MgZnO2 [P4/nmm, No. 129] (biaxially strained by -2% in the (001) plane) was studied in GGA-PBEsol, where its strain energy E_s equals 7.894 meV/atom and its average of the two in-plane principal stresses (tension taken as positive) equals -6.364 GPa. Sn4STe3 [R-3m, No. 166] (under uniaxial strain of +2% in the [11-20] direction) was studied in N12, where its strain energy E_s equals 1.682 meV/atom and its uniaxial stress σ (positive in tension) equals 0.938 GPa. Within CHGNet 0.3.0 (machine-learned potential), Mg2ScSn [P4/mmm, No. 123] (biaxially strained by -1.2% in the (001) plane) is found to have a strain energy E_s of 0.691 meV/atom and an average of the two in-plane principal stresses (tension taken as positive) of -0.402 GPa. Within r2SCAN meta-GGA, Mg2OS [Pmmn, No. 59] (biaxially strained by +1.6% in the (001) plane) is found to have a strain energy E_s of 4.461 meV/atom and an average of the two in-plane principal stresses (tension taken as positive) of 3.262 GPa. scheelite-type calcium molybdenum oxide (biaxially strained by +0.5% in the (110) plane) was studied in GGA-PBEsol, where its strain energy E_s equals 0.260 meV/atom and its average of the two in-plane principal stresses (tension taken as positive) equals 0.652 GPa. Within PET-OMAD-S (machine-learned potential), MgAl2Se4 [I-42m, No. 121] (under biaxial strain of +3% in the (001) plane, other dimensions fixed) is found to have a strain energy E_s of 13.05 meV/atom and an average of the two in-plane principal stresses (tension taken as positive) of 2.656 GPa. Within PET-MAD-S 1.6 (machine-learned potential), indium monoantimonide-I (uniaxial strain ∥ [110]: +3.6%, transverse dimensions constant) is found to have a strain energy E_s of 10.15 meV/atom and a uniaxial stress σ (positive in tension) of 2.566 GPa. zinc telluride [P6422, No. 181] (under uniaxial strain of +2.25% in the [0001] direction) was studied in r2SCAN meta-GGA, where its strain energy E_s equals 2.997 meV/atom and its uniaxial stress σ (positive in tension) equals 1.669 GPa. NaYAs2O7 [C2, No. 5] (under uniaxial strain of -1% in the [100] direction) was studied in r2SCAN meta-GGA, where its strain energy E_s equals 0.411 meV/atom and its uniaxial stress σ (positive in tension) equals -0.912 GPa. BaCaNi [P21/m, No. 11] (under uniaxial strain of +2% in the [100] direction) was studied in GAM, where its strain energy E_s equals 0.694 meV/atom and its uniaxial stress σ (positive in tension) equals 0.391 GPa. Within HSE06 hybrid DFT, infinite-layer LaNiO2 (biaxially strained by -0.8% in the (001) plane) (remark: doubtful) is found to have a strain energy E_s of 2.330 meV/atom and an average of the two in-plane principal stresses (tension taken as positive) of -3.533 GPa. Within GGA-PBEsol, Cs3TlF4 [R3m, No. 160] (biaxially strained by +2% in the (0001) plane) is found to have a strain energy E_s of 1.956 meV/atom and an average of the two in-plane principal stresses (tension taken as positive) of 0.601 GPa.